fluorite-type SrCl2 (Fm-3m): calculated and measured properties

LO phonon. Experiment gives 223 cm⁻¹ (fluorite, single crystal, 300 K, infrared reflectivity) and 228 cm⁻¹ (fluorite, single crystal, infrared). Calculations give 227 cm⁻¹ with r2SCAN, 231 cm⁻¹ with r²SCAN0, 218 cm⁻¹ with B3LYP, 225 cm⁻¹ with PBE0, 232 cm⁻¹ with r²SCAN+D3, 217 cm⁻¹ with PBE, 206 cm⁻¹ with RPBE, 230 cm⁻¹ with r²SCAN+D4, 226 cm⁻¹ with PBEsol, 231 cm⁻¹ with r²SCAN+rVV10, 225 cm⁻¹ with revPBE+D3, 224 cm⁻¹ with HSE06, 228 cm⁻¹ with r²SCANh and 236 cm⁻¹ with LDA.

Band gap. Measurements give 7.5 eV. Calculations give 5.69 eV with r²SCAN-L, 5.23 eV with PBEsol, 6.59 eV with HSE06, 5.89 eV with SCAN, 8.33 eV with DD-RSH-CAM, 4.81 eV with vdW-DF2, 7.87 eV with GW (G0W0 from r²SCAN), 5.24 eV with PBE, 7.25 eV with PBE0, 7.61 eV with GW (G0W0 from PBEsol), 5.19 eV with WC, 5.94 eV with r2SCAN, 5.00 eV with LDA (VWN) and 7.64 eV with GW (G0W0 from PBE).

TO phonon. In the lab it is 147 cm⁻¹ (fluorite), 141 cm⁻¹ (fluorite, F1u mode, infrared) and 138 cm⁻¹ (single crystal, 300 K, from classical oscillator fit to measured reflectivity, far-infrared reflectivity). Calculations give 144 cm⁻¹ with r²SCAN+D4, 143 cm⁻¹ with vdW-DF-cx, 116 cm⁻¹ with BLYP, 133 cm⁻¹ with PBE0, 140 cm⁻¹ with r²SCANh, 132 cm⁻¹ with HSE06, 151 cm⁻¹ with SCAN, 140 cm⁻¹ with r2SCAN, 141 cm⁻¹ with PBEsol, 122 cm⁻¹ with BEEF-vdW, 151 cm⁻¹ with LAK, 155 cm⁻¹ with LDA, 126 cm⁻¹ with PBE and 142 cm⁻¹ with MS2.